First-principles data

Task: estimate the transition-state theory on r2SCAN+rVV10 result for the reaction O-H* + AlMe2(OiPr) → O-AlMe2* + iPrOH (AlMe2(OiPr) = isopropoxodimethylaluminium) on amorphous HfO2 with 6.7 OH per nm² (1.19 nm² cell, gas at 10 Pa) (remark: not checked against measurements; one patch of a glass that a learned potential made).
Answer: Ea for desorption of the gaseous product (Arrhenius, 250 °C) 0.57 eV, log10 of the pre-exponential factor for product desorption in s⁻¹ at 250 °C 18.0 and log10 of the desorption rate constant of the gaseous product in s⁻¹ at 250 °C 12.6

Task: estimate the transition-state theory on r2SCAN+rVV10 result for the reaction [C4H7O2]* + MoCl5 → Cl* + [C4H7O2]MoCl4 at a full inhibitor layer of butanoic acid (bound by nPrCOOH + OH* → C4H7O2* + H2O; 3.4 per nm²) on amorphous SiO₂ film surface with an areal OH density of 4.1/nm² (1.45 nm² slab cell, gas phase at 10 Pa) (remark: not checked against measurements; one patch of a glass that a learned potential made; the separated products may be too high; the slab has a lower form; with estimated vibrations).
Answer: Ea for desorption of the gaseous product (Arrhenius, 400 °C) 0.97 eV, log10 of the pre-exponential factor for product desorption in s⁻¹ at 400 °C 19.3 and log10 of the desorption rate constant of the gaseous product in s⁻¹ at 400 °C 12.1

Q: What does transition-state theory on optB88-vdW//r2SCAN+rVV10 give for the reaction Ru(tmm)(CO)3 → Ru(tmm)(CO)2* + CO (Ru(tmm)(CO)3 = tricarbonyl(trimethylenemethane)ruthenium) at a full inhibitor layer of HCOOH (bound by HCOOH + NH2* → CHO2* + NH3; 4.3 per nm²) on amorphous Si3N4 with 4.3 NH2 and 4.3 NH per nm² (1.16 nm² cell, gas at 10 Pa) (remark: not checked against measurements; its edge-sharing tetrahedra may be unusually reactive; one patch of a glass that a learned potential made; the slab has a lower form; with estimated vibrations)?
A: The Ea for desorption of the gaseous product (Arrhenius, 250 °C) is 0.29 eV and the log10 of the desorption rate constant of the gaseous product in s⁻¹ at 250 °C is 11.4.

Task: estimate the transition-state theory on optB88-vdW//r2SCAN+rVV10 result for the reaction O-H* + Si3H8 → O-SiH(SiH3)2* + H2 on amorphous Al2O3 with 7.2 OH per nm² (1.11 nm² cell, gas at 10 Pa) (remark: not checked against measurements; one patch of a glass that a learned potential made; other bonds change too; the slab has a lower form).
Answer: Ea for desorption of the gaseous product (Arrhenius, 250 °C) 0.04 eV and log10 of the desorption rate constant of the gaseous product in s⁻¹ at 250 °C 12.9

Q: What does transition-state theory on rev-vdW-DF2//r2SCAN+rVV10 give for the reaction O-H* + HfCl4 → O-HfCl3* + HCl at a full inhibitor layer of acetylacetone (enol) (bound by Hacac + OH* → C5H7O2* + H2O; 3.1 per nm²), less one molecule per cell, on amorphous Ta₂O₅ film surface with an areal OH density of 4.7/nm² (1.27 nm² slab cell, gas phase at 10 Pa) (remark: not checked against measurements; one patch of a glass that a learned potential made; the slab has a lower form; with estimated vibrations)?
A: The Ea for desorption of the gaseous product (Arrhenius, 250 °C) is 0.31 eV and the log10 of the desorption rate constant of the gaseous product in s⁻¹ at 250 °C is 12.5.

Q: What does transition-state theory on rev-vdW-DF2//r2SCAN+rVV10 give for the reaction O-H* + Hf(MeCp)2Me(OMe) → O-Hf(MeCp)2Me* + MeOH (Hf(MeCp)2Me(OMe) = methoxo(methyl)bis(methylcyclopentadienyl)hafnium) on hydroxylated m-ZrO₂(-111) with 4.5 bridging OH/nm² (1.33 nm² slab cell, gas phase at 10 Pa) (remark: not checked against measurements)?
A: The Ea for desorption of the gaseous product (Arrhenius, 250 °C) is 0.57 eV and the log10 of the desorption rate constant of the gaseous product in s⁻¹ at 250 °C is 11.7.